amorphous indium gallium zinc oxide with an atomic ratio of In:Ga:Zn = 2:1:1, In atom (neighbours O at 2.05, 2.07, 2.15, 2.21 and 2.33 Å; nearest metal In at 3.16 Å; 2.75 Å from the defect) at interstitial H (charge +1; as a hydroxyl; nearest metals Ga at 2.5 Å, Zn at 2.6 Å, In at 2.7 Å, Zn at 2.8 Å and In at 3.0 Å) / HSE06 ΔSCF on r2SCAN geometries (remark: not checked against measurements; a learned potential made the glass; includes a lasting rearrangement of the glass; without the cell's charged background, about 0.2 eV higher per unit of positive charge) / indium 3d core-level binding energy minus its mean value in the film without defects: 0.38 eV
slab model of the orthorhombic Pca21 Hf0.5Zr0.5O2 (101) surface (free-standing, 6 cation layers), polar along c, Hf and Zr ordered in alternate layers, positive face with 3 adsorbed H2O minus 1 H⁺, negative face with 3 adsorbed H2O plus 1 H⁺, all per 37 Å² / r2SCAN+rVV10 (remark: not checked against measurements) / average bond length d_avg in cation layer 1 counted from the face on the positive side of the polarization: 2.100 Å / average bond length d_avg in cation layer 2 counted from the face on the positive side of the polarization: 2.162 Å / average bond length d_avg in cation layer 3 counted from the face on the positive side of the polarization: 2.138 Å / average bond length d_avg in cation layer 4 counted from the face on the positive side of the polarization: 2.139 Å / average bond length d_avg in cation layer 5 counted from the face on the positive side of the polarization: 2.144 Å / average bond length d_avg in cation layer 6 counted from the face on the positive side of the polarization: 2.141 Å
Ru65O35 (amorphous), quenched from the melt / r2SCAN on PBEsol geometries (remark: not fully relaxed; a learned potential made the glass) / total DOS per atom at the Fermi energy: 0.73 states/(eV atom)
O-deficient, Sc-doped monoclinic HfO2 (P21/c), 6.25% of cation sites holding Sc and 1.56% of O sites empty for charge neutrality, +3% biaxial strain relative to the polar phase's (001) plane, lowest-energy orientation for this phase, one Hf30Sc2O63 SQS cell / r2SCAN+rVV10 / average volume per cation: 34.81 Å3 / mean biaxial stress (tension positive): 4.1 GPa
clean Si(111)-2×2 with adatoms, band of the rock of SiH2 bonded to C and Si (mixed with the motion of the slab's own bonds; one mode per cell) at the reacting site after the step SiH3CH3(g) → SiH2CH3* + H* (at an adatom and the nearest rest atom (bare Si and bare Si)), 1.5 nm² cell / DFT (PBEsol) (remark: not checked against measurements; the product may have lower forms) / infrared intensity per cell for polarization perpendicular to the surface: 0.0 km/mol
reaction Al(CH3CH(CH2)CH3)2(CH3)* → Al(CH3CH(CH2)CH3)2* + CH3* on Al-terminated Al3Ta(110) / harmonic transition-state theory on RPBE//rev-vdW-DF2 (remark: a bond is so stretched that an adsorbate may be little more than its pieces) / log10 of the forward rate constant in s⁻¹ at 200 °C: 8.9 / log10 of the forward rate constant in s⁻¹ at 300 °C: 9.6 / log10 of the forward rate constant in s⁻¹ at 400 °C: 10.1
gaseous BHI2, name: diiodoborane / CCSD(T)//ωB97X-D3(BJ) / vertical ionization energy: 9.54 eV
hydroxylated bixbyite Y2O3(111) (3.1 bridging OH/nm²) after adsorption of 4.1 HF/nm², 1.94 nm² surface cell / r2SCAN+rVV10 / average Bader charge, before surface modification, on surface Y atoms that receive 1 added F: 2.22 e / mean Bader charge of surface Y bonded to 1 added F, after modification: 2.25 e / avg. Y-O back bond length, surface before modification, intact bonds, surface Y with 1 added F: 2.306 Å / mean bond distance from surface Y carrying 1 added F to its back-bonded O neighbors, intact bonds, after modification: 2.334 Å
an isolated pair of neutral Ti and Hf atoms, lowest electronic state found / scalar-relativistic r2SCAN / highest occupied molecular orbital energy at a separation of 0.7 Å: -5.43 eV / highest occupied molecular orbital energy at a separation of 0.8 Å: -4.57 eV / highest occupied molecular orbital energy at a separation of 0.9 Å: -4.87 eV / highest occupied molecular orbital energy at a separation of 1 Å: -4.58 eV / highest occupied molecular orbital energy at a separation of 1.1 Å: -3.49 eV / highest occupied molecular orbital energy at a separation of 1.2 Å: -3.32 eV
methyl-terminated OSG (SiCOH) with Me/Si ≈ 0.33 (Si30C10O55H30 cell), one NO molecule / r2SCAN on r2SCAN+rVV10 geometries (remark: not checked against measurements; the glass is a bond-switching model; the search can miss sites where the gas takes an electron or reacts; in some cells a lower site may be missing) / insertion energy at the most favorable site (from the gas phase, negative when bound, median across 5 cells): -0.11 eV
the gas-phase ion-pair formation e⁻ + GaMe(NHMe) → Ga(NHMe)⁺ + CH3⁻ + e⁻ / r2SCAN-D4//ωB97X-D3(BJ) (remark: not checked against measurements) / reaction threshold energy from thermochemistry at 0 K: 9.04 eV
single Ru adatom on Co(0001) with 0.25 ML Ga substituted into the top layer / RPBE (remark: the added element's arrangement is assumed) / energy change for site exchange with a surface atom: -1.024 eV
4H-SiC, Cl-on-C substitution (ClC), at the h site of C, total magnetic moment 0 μ_B for q = +3 and 1 μ_B for q = +2, metastable configuration for q = +3 / DFT (r2SCAN) (remark: such barriers missed their lab check, and real ones can be far lower) / classical barrier to hole trapping by the defect in charge state +2, from configuration-coordinate curves: 0.24 eV / non-radiative hole-capture barrier by Marcus theory, starting from charge state +2: 0.37 eV
aqueous-phase scission of the Si-C linkage by HF2⁻ in the SiF3-CH3 cluster representing an organosilicate low-κ dielectric, plus 2 explicit H2O, etchant conc. 1 M, proceeding associatively / LC-ωPBE-D3(BJ)/SMD//B3LYP-D4 (remark: this method missed its lab check; the change with temperature is unreliable) / log10 of the reaction rate per bond in 1/s from the Eyring equation at 80 °C with 1 M etchant: -7.3
bare GaAs(110), surface Ga atom (bonded to 3 As, and to S of the adsorbate; 0.4 Å below the adsorbate-free surface's top heavy atom) beside intact adsorbed EtSH, coverage 0.74 per nm² / r2SCAN ΔSCF on r2SCAN+rVV10 geometries (remark: its lab check passed, but had no case like this; its calibration, in a metal, may not carry over) / Ga 2p3/2 core-electron binding energy (CEBE) from the adsorbate-free substrate's vacuum level on a scale anchored to one measured line: 1121.90 eV
180° domain wall on (010) in ferroelectric orthorhombic Pca2_1 Hf0.5Zr0.5O2 with Y substituted for Hf at the wall, with the tetragonal pattern kept and the polar layers in register, cations ordered in planes that alternate along c, at -2% biaxial strain across the polar axis, charge -1, defect at (0, 0, 0) of the non-polar parent's cell, one defect per 53 Å² of wall / r2SCAN+rVV10 (remark: not checked against measurements; the periodic cell distorts the wall's potential step; a lower state, in which the wall leaves or distant rows reverse, isn't counted; uncorrected for its images' field, which can attract the wall) / defect binding energy at the domain wall, where positive values favour binding: 0.349 eV